{"compound": "one Pt atom on free-standing monolayer 1H-MoSe2 with one Mo vacancy", "system": "where it lands", "method": "r²SCAN+rVV10", "Pt Bader charge [e]": -0.04, "m_Hirshfeld(Pt) [μB]": 0.00, "net spin magnetization [μB]": 0, "shortest Pt-Se distance [Å]": 2.44, "shortest Pt-Mo distance [Å]": 2.87}
{"compound": "an extra Pt atom in amorphous TaN", "system": "relaxed from the largest voids, mean over sites", "method": "r²SCAN", "remark": "a learned potential made the glass", "net atomic charge of Pt from Bader analysis, saddle point of the easiest hop [e]": -0.56, "Bader atomic volume of Pt at the saddle point of the lowest-barrier jump [Å3]": 20.4, "atomic magnetic moment of Pt at the saddle of the minimum-barrier hop [μB]": 0.0, "nearest-neighbour distance of Pt at the saddle point of the lowest-barrier hop [Å]": 2.08}
{"compound": "Ir", "space_group": "Fm-3m", "system": "Pt on Ir's site at the intrinsic stacking fault on (111)", "method": "r²SCAN", "Bader charge of Pt at the site nearest the fault plane [e]": -0.18, "nearest-neighbour distance of Pt at the site closest to the fault plane [Å]": 2.737, "Q_Bader(Pt), far from the fault [e]": -0.17, "shortest bond length of Pt in the bulk-like region away from the fault [Å]": 2.74, "defect relaxation volume away from the fault, in the bulk-like region [Å3]": 1.0}
{"compound": "one Pt atom on free-standing pristine monolayer 1H-WSe2", "system": "where it lands", "method": "r²SCAN+rVV10", "Pt Bader charge [e]": -0.17, "m_Hirshfeld(Pt) [μB]": 0.00, "net spin magnetization [μB]": 0, "shortest Pt-Se distance [Å]": 2.39, "shortest Pt-W distance [Å]": 2.75}
{"compound": "HfN", "space_group": "Fm-3m", "system": "Pt migration by the vacancy mechanism, on Hf's site, paired with a vacancy of Hf", "method": "r²SCAN", "q_Bader(Pt) at the transition state [e]": -0.29, "transition-state platinum magnetic moment [μB]": 0.0, "relaxation volume at the saddle point [Å3]": 8.0, "shortest Pt–N separation in the transition-state geometry [Å]": 2.05, "shortest Pt–Hf separation in the transition-state geometry [Å]": 2.60}
{"compound": "WSi₂", "space_group": "I4/mmm", "system": "interstitial platinum atom", "method": "r²SCAN", "net Bader charge of platinum [e]": -3.07, "magnetic moment on the Pt atom [μB]": 0.0, "V_rel [Å3]": 27.9, "minimum Pt-Si distance [Å]": 2.19, "minimum Pt-W distance [Å]": 2.67}
{"compound": "lone Pt atom on free-standing graphene with a N–O alternately co-doped double vacancy (4 rim atoms substituted)", "system": "where it lands", "method": "r²SCAN+rVV10", "Pt Bader charge [e]": 0.41, "shortest Pt-N distance [Å]": 2.05}
{"compound": "Mo", "space_group": "Im3̄m", "system": "Pt substituting for Mo at the (112) coherent twin boundary", "method": "r²SCAN", "Bader charge of Pt at the site nearest the fault plane [e]": -1.35, "nearest-neighbour distance of Pt at the site closest to the fault plane [Å]": 2.758, "Q_Bader(Pt), far from the fault [e]": -1.36, "shortest bond length of Pt in the bulk-like region away from the fault [Å]": 2.784, "defect relaxation volume away from the fault, in the bulk-like region [Å3]": -0.3}
{"compound": "Cu", "space_group": "Fm3̄m", "system": "Pt_Cu at the unstable stacking fault along the 1/2[11̄0] slip path on (110)", "method": "r²SCAN", "Bader charge of Pt at the site nearest the fault plane [e]": -0.69, "nearest-neighbour distance of Pt at the site closest to the fault plane [Å]": 2.423, "Q_Bader(Pt), far from the fault [e]": -0.74, "shortest bond length of Pt in the bulk-like region away from the fault [Å]": 2.573, "defect relaxation volume away from the fault, in the bulk-like region [Å3]": 4.8}
{"compound": "one Pt atom adsorbed on a freestanding 1H-MoS₂ monolayer bearing one upper-surface V_S, at 2% biaxial tension", "system": "where it lands from above", "method": "r²SCAN+rVV10", "Pt Bader charge [e]": -0.42, "m_Hirshfeld(Pt) [μB]": 0.00, "net spin magnetization [μB]": 0, "shortest Pt-Mo distance [Å]": 2.61}